Calculated properties

formula; theory; remark; segregation energy from its most stable site in bulk Ir (negative if bound) [eV]
Si diffusion along the Σ5 (310)[001] symmetric tilt grain boundary in fcc Ir; RPBE; the same calculation in r2SCAN missed its lab check; -0.89